First-principles data

TM run on SnTiNb2S8, neutral Nb vacancy (site 1 of 2) in a sheet, 36-atom cell (remark: doubtful) finished: work function φ = 5.69 eV
HSE06 run on Hf3NbCN2 (Imm2), (100) slab, 11.1-Å-thick slab finished: work function φ = 3.02 eV
PBEsol run on AlGaS2Se (Cc) finished: isotropic aggregate VS = 2.412 km/s, Debye temperature from elastic constants = 274.5 K
r2SCAN+D4 run on BaMg6AgAu3 (Amm2) finished: N(E) within ~0.4 eV of EF = 0.473 states/eV per atom
SevenNet-0 (machine-learned potential) run on Rb4Zn2PbSn (Amm2), neutral Sn-on-Pb antisite, 32-atom supercell, referenced to the pure elements finished: E_f = -0.29 eV
PET-OMat-S (machine-learned potential) run on B5N4As (Imm2), Al replacing B (next to 3 N), 1 out of 25 (remark: doubtful: the cell isn't fully relaxed) finished: substitutional energy = 1.55 eV
MS-PBEl run on Zr6AuSn (Pm-3), Sb replacing Sn, 1 out of 4 finished: N(E) within ~0.4 eV of EF = 0.839 states/eV per atom
SevenNet-l3i5 (machine-learned potential) run on Mn5Os (P1) finished: cell volume per atom = 11.6 Å^3/atom
PBEsol run on LaPtAuGa2 (P4/nmm), (110) slab, 4.4-Å-thick slab finished: specific surface energy = 1.16 J m⁻²
HSE06 run on ZnO (R3m), (11-20) surface, 8.1 Å film finished: specific surface energy = 1.02 J m⁻²
HSE06 run on Rb2LaBiSe4 (P2/m) finished: lattice constant a = 7.594 Å, lattice parameter b = 4.388 Å, c = 8.376 Å
HSE06 run on Co2NiCu (P3m1), (11-20) slab, 7.4-Å-thick slab (remark: doubtful) finished: spin polarization P close to the Fermi level = 17.17 %
HSE03 run on BaCaIr2N2 (P-4m2) finished: N(E) within ~0.4 eV of EF = 0.231 states/eV per atom
PBEsol run on Y2ZrCo2 (Immm), (100) surface, 5.6 Å film finished: work function φ = 3.42 eV
PBEsol run on In2Ga3AsSb4 (Imm2), (100) slab, 4.4-Å-thick slab finished: specific surface energy = 0.42 J m⁻²
HSE06 run on Na2LiCoH6 (Fm-3m), (110) slab, 7.4-Å-thick slab finished: ionisation energy = 6.25 eV
r2SCAN+SOC run on MgPt5Pd2 (I4/mmm) finished: N(E) within ~0.2 eV of EF = 0.965 states/eV per atom
HSE06 run on Mg2Sc2Cu (I4/mmm), (110) slab, 4.6-Å-thick slab finished: N(E) within ~0.2 eV of EF = 0.624 states/eV per atom
PBEsol run on Sr3Mg2 (P4/mmm), (101) surface, 12.3 Å film finished: work function φ = 2.85 eV
r2SCAN run on Mg4Rh3Cu (I4/mmm) finished: cell volume per atom = 14.8 Å^3/atom
OFR2 run on Cs2Tl3Cl5 (C2/m), (100) surface, 20.0 Å film finished: conduction band minimum below the vacuum level = 2.15 eV
HSE06 run on Mg4CdHgSe6 (P1) finished: density = 4.498 g/cm3, avg. NN distance rNN = 2.587 Å, lattice constant a = 7.363 Å, lattice parameter b = 7.363 Å, c = 7.377 Å, average distance d_avg from Cd to the 4 nearest atoms = 2.660 Å
PBEsol run on Co2Pt (I4/mmm), (110) surface, 3.7 Å film finished: avg. NN distance rNN = 2.353 Å, slab thickness d between the centres of the outermost atoms = 1.934 Å, minimum interatomic distance = 2.269 Å
r2SCAN run on InAl4PAs4 (Cm), (010) surface, 4.0 Å film finished: conduction band minimum below the vacuum level = 3.58 eV